{"compound": "CuNiIr", "space_group": "Fmm2, no. 42", "method": "PBE", "DOS near EF (about ±0.2 eV) [states/eV per atom]": 1.304, "average vF [10⁵ m/s]": 2.797, "degree of spin polarisation around EF [%]": -24.03, "largest local magnetic moment (spin contribution) [μB]": 0.557}
{"compound": "rhodochrosite (manganese carbonate)", "system": "-2% biaxial strain in the (0001) plane", "method": "PBE", "magnetic moment [μ_B/atom]": 0.00}
{"compound": "FeCaBO₄", "space_group": "Ccc2, no. 37", "method": "PBE+U", "unit-cell parameter a [Å]": 8.511, "unit cell dimension b [Å]": 15.64, "unit-cell edge length c [Å]": 5.935}
{"compound": "V₂Ti₇K₂O₁₉", "space_group": "C2/m, no. 12", "method": "r2SCAN", "magnetic moment [μ_B/atom]": 0.07}
{"compound": "thallium monoselenide", "space_group": "I4/mcm, no. 140", "method": "r2SCAN", "average volume per atom [Å³ per atom]": 27.9}
{"compound": "YPdSb", "space_group": "F-43m", "system": "on the lattice of YNiSb", "method": "GW (G0W0 from PBE)", "theoretical direct gap Eg,dir [eV]": 1.580}
{"compound": "TiCa₂GeN₄", "space_group": "I4̄, no. 82", "method": "PET-OMAD-S (machine-learned potential)", "average volume per atom [Å³ per atom]": 13.7}
{"compound": "ReMoO6", "space_group": "P4/mmm", "system": "on the lattice of CrMoO6", "method": "LAK", "DOS near EF (about ±0.2 eV) [states/eV per atom]": 0.149}
{"compound": "GeBi₂Ga₂Te₇", "space_group": "P3̄m1, no. 164", "method": "PBE", "remark": "doubtful: it includes the strain energy of another functional's geometry", "formation enthalpy [eV/atom]": -0.17}
{"compound": "AlRu₅Ta₂Ti₂", "space_group": "Amm2, no. 38", "system": "-1% uniaxial strain along [001]", "method": "PBEsol", "remark": "doubtful", "DOS near EF (about ±0.2 eV) [states/eV per atom]": 0.339}
{"compound": "chromium germanium telluride", "system": "atomically thin sheet, -2.4% biaxial strain in its plane", "method": "PBEsol", "remark": "doubtful: the k-mesh, or the interpolation on it, may be too coarse", "magnetic moment [μ_B/atom]": 0.58}
{"compound": "ordered Sn₁.₅Ge₀.₅C", "space_group": "P3m1, no. 156", "system": "at 4 GPa", "method": "PBE", "theoretical band-gap energy [eV]": 0.00}
{"compound": "sodium chromite", "space_group": "C2/m, no. 12", "system": "+3% uniaxial strain along [001], other dimensions held", "method": "MACE-MPA-0 (machine-learned potential)", "E(ε) − E(0) [meV per atom]": 5.925, "σ (uniaxial, tension positive) [GPa]": 5.282}
{"compound": "WN2", "space_group": "P63/mmc", "method": "HSE06@PBE", "theoretical band-gap energy [eV]": 1.95}
{"compound": "Mg2CdZnO4", "space_group": "R3m", "system": "at 1.5 GPa", "method": "PBE", "unit-cell parameter a [Å]": 3.092, "unit-cell edge length c [Å]": 30.80, "crystallographic density Dx [g cm⁻³]": 5.673, "mean nearest-neighbour distance [Å]": 2.166, "shortest O–neighbor distance in the first coordination shell [Å]": 2.124, "maximum distance from O to its first-shell neighbors [Å]": 2.354}
{"compound": "Zn₅MgSe₃Te₃", "space_group": "P3m1, no. 156", "method": "PBEsol", "minimum optical phonon frequency ω_min at the Γ point (imaginary modes negative) [1/cm]": 22.95}
{"compound": "SnPbSTe", "space_group": "R3m", "method": "rev-vdW-DF2", "theoretical direct gap Eg,dir [eV]": 1.214}
{"compound": "ordered In₀.₅Al₀.₅N", "space_group": "I4̄2d, no. 122", "system": "+3.6% biaxial strain in the (001) plane, other dimensions held", "method": "PBEsol", "remark": "doubtful", "εs": 12.3}
{"compound": "ZrTi2O6", "space_group": "C2", "system": "-0.75% biaxial strain in the (100) plane", "method": "LDA", "remark": "doubtful", "hole effective mass (harmonic mean over directions) [m_e]": 2.037}
{"compound": "Mn₃HgTe₄", "space_group": "P3̄m1, no. 164", "system": "spins alternating (10-10) planes", "method": "rSCAN", "magnetic moment [μ_B/atom]": 0.00}
{"compound": "NiCo₂V₃Si₃", "space_group": "P3m1, no. 156", "method": "MACE-MPA-0 (machine-learned potential)", "stiffness matrix element C44 [GPa]": 55.54, "Poisson's ratio νH in the Hill approximation": 0.334, "polycrystalline longitudinal sound velocity [km/s]": 6.120, "transverse elastic wave velocity in the polycrystal [km/s]": 3.057, "Debye temperature derived from elastic moduli [K]": 427.3}
{"compound": "ordered Ge₀.₅Sn₀.₅O₂", "space_group": "P2₁/c, no. 14", "system": "+1.6% biaxial strain in the (001) plane, other dimensions held", "method": "HSE06@PBE", "theoretical direct gap Eg,dir [eV]": 2.143}
{"compound": "Mo₂Re₂TaP₅", "space_group": "Amm2, no. 38", "system": "at 2.5 GPa", "method": "PBEsol", "DOS near EF (about ±0.2 eV) [states/eV per atom]": 0.506}
{"compound": "AlCuPt", "space_group": "P3m1, no. 156", "system": "at 9 GPa", "method": "LAK", "theoretical band-gap energy [eV]": 0.00}
{"compound": "Ni2GeSi", "space_group": "Pmc21", "system": "-1.5% uniaxial strain along [010]", "method": "PBEsol", "average volume per atom [Å³ per atom]": 12.4}
{"compound": "chalcopyrite copper gallium telluride", "system": "+1.6% biaxial strain in the (001) plane, other dimensions held", "method": "PW91", "E(ε) − E(0) [meV per atom]": 5.215, "mean in-plane normal stress in the tension-positive convention [GPa]": 1.686}
{"compound": "ZnHg₂Cd₂S₅", "space_group": "Imm2, no. 44", "method": "SCAN", "theoretical direct gap Eg,dir [eV]": 0.781}
{"compound": "Na5LiTe6", "space_group": "P-62m", "method": "PET-OMat-S (machine-learned potential)", "formation enthalpy [eV/atom]": -0.69}
{"compound": "BiTiO3", "space_group": "R3m", "method": "PBE", "average volume per atom [Å³ per atom]": 12.9}
{"compound": "CsRe2P2", "space_group": "I4/mmm", "method": "PBEsol", "minimum optical phonon frequency ω_min at the Γ point (imaginary modes negative) [1/cm]": 63.54}
{"compound": "Sn₃CdO₄", "space_group": "Pm3̄m, no. 221", "method": "revPBE", "average volume per atom [Å³ per atom]": 16.3}
{"compound": "gallium(III) selenide", "space_group": "P6₁22, no. 178", "method": "vdW-DF-cx", "remark": "doubtful: it includes the strain energy of another functional's geometry", "formation enthalpy [eV/atom]": -0.56, "lab value": "Ga2Se3 (phase not stated): formation enthalpy = -405.85 kJ/mol (298 K)"}